Simulation summary

compound  symmetry  case  functional  remark  result
InAg4Y  F-43m, #216  -1% (001) biaxial strain  PET-MAD-S 1.6 (machine-learned potential)  -  strain energy per atom 1.423 meV atom⁻¹; mean in-plane stress σ_∥ (positive = tensile) -1.141 GPa
GeSb2Te4  -  sheet, -2% biaxial strain in its plane  PET-OMat-S (machine-learned potential)  -  strain energy per atom 3.654 meV atom⁻¹; average in-plane stress (tensile positive) -1.158 N/m
Tl2BiSbS4  C2/m  +1.5% shear strain between [100] and [010]  PET-OMAD-S (machine-learned potential)  -  strain energy per atom 0.636 meV atom⁻¹; tangential stress 0.530 GPa
Ca2In  Pnma  +2% biaxial strain in the (001) plane, other dimensions held  PET-OMAD-S (machine-learned potential)  -  strain energy per atom 5.118 meV atom⁻¹; mean in-plane stress σ_∥ (positive = tensile) 1.272 GPa
B2 PdAl  Pm-3m  -0.5% biaxial strain in the (110) plane  MEAM (force field)  -  strain energy per atom 0.477 meV atom⁻¹; mean in-plane stress σ_∥ (positive = tensile) -1.167 GPa
ordered InTe0.25Se0.375S0.375  P3m1, #156  +0.8% uniaxial deformation along [1-100]  PET-MAD-S 1.6+D3(BJ) (machine-learned potential)  -  strain energy per atom 0.322 meV atom⁻¹; longitudinal stress in uniaxial tension (+) or compression (−) 0.441 GPa
α-Ti  P63/mmc  +1.5% uniaxial strain along [1-100], other dimensions held  GFN1-xTB (tight binding)  -  strain energy per atom 4.433 meV atom⁻¹; longitudinal stress in uniaxial tension (+) or compression (−) 3.498 GPa
ordered Hf0.5Zr0.5O2  Cmmm, #65  uniaxially strained by +3% along [100], zero transverse strain  DFT (PBEsol)  -  strain energy per atom 14.00 meV atom⁻¹; longitudinal stress in uniaxial tension (+) or compression (−) 11.91 GPa
W3TaGeSi7  Cm, #8  uniaxially strained by +4.5% along [010], zero transverse strain  PET-OMAD-S (machine-learned potential)  -  strain energy per atom 28.48 meV atom⁻¹; longitudinal stress in uniaxial tension (+) or compression (−) 14.22 GPa
Pt3Ru3La2B4  P6/mmm, #191  -3% (10-10) biaxial strain  PET-OMat-S (machine-learned potential)  -  strain energy per atom 27.71 meV atom⁻¹; mean in-plane stress σ_∥ (positive = tensile) -11.06 GPa
ScGe2SbTe5  P3m1  -2% biaxial strain in the (0001) plane  DFT (LDA)  -  strain energy per atom 6.529 meV atom⁻¹; mean in-plane stress σ_∥ (positive = tensile) -1.934 GPa
VLaO3  Pnma, #62  +1% (001) biaxial strain  SevenNet-0 (machine-learned potential)  -  strain energy per atom 1.123 meV atom⁻¹; mean in-plane stress σ_∥ (positive = tensile) 1.444 GPa
Cu10ScSr  P6/mmm, #191  +1.5% uniaxial deformation along [0001]  PET-OMat-S (machine-learned potential)  -  strain energy per atom 1.289 meV atom⁻¹; longitudinal stress in uniaxial tension (+) or compression (−) 1.864 GPa
Li4PCl  R-3m  -1% biaxial strain in the (0001) plane  DFT (PBEsol)  -  strain energy per atom 1.057 meV atom⁻¹; mean in-plane stress σ_∥ (positive = tensile) -0.814 GPa
BaSrRu2O6  Imm2  +1% biaxial strain in the (001) plane, other dimensions held  SevenNet-0 (machine-learned potential)  -  strain energy per atom 2.517 meV atom⁻¹; mean in-plane stress σ_∥ (positive = tensile) 3.024 GPa
ordered PbZr0.5Ti0.5O3  Pmm2, #25  +2.25% (010) biaxial strain  MACE-MPA-0 (machine-learned potential)  doubtful: it relaxed to a cell whose proportions differ from the given one's by over 8%  strain energy per atom 4.994 meV atom⁻¹; mean in-plane stress σ_∥ (positive = tensile) 2.289 GPa